Task: estimate the rev-vdW-DF2 result for CH3C(CH3)NH adsorbed on the Al-terminated Ni2Al3(10-11) surface.
Answer: zero-point energy change on adsorption 0.02 eV, net Bader charge on the adsorbate -1.56 e, work function change on adsorption (one adsorbate per 1.21 nm²) -0.22 eV and highest harmonic wavenumber of the adsorbate 3253 cm-1